{"compound": "BaCuSF", "space_group": "P4/nmm", "system": "on the r2SCAN structure", "method": "DD-r2SCANH with spin-orbit coupling", "calculated bandgap energy [eV]": 3.30, "experimental value": "band gap = 3.2 eV (P4/nmm, 298 K, bulk, undoped)"}